We ran WC on the (001) surface plane of bcc Nb (11.4 Å film) and found that its density of states within about 0.2 eV of the Fermi energy is 1.202 states/eV per atom.